## ordered ScSi0.25Ge0.75 [No. 8]
rMS-RPBEl results
remark: doubtful: it includes the strain energy of another functional's geometry
mixing enthalpy with respect to Cmcm ScSi and Cmcm ScGe: 5.740 meV/atom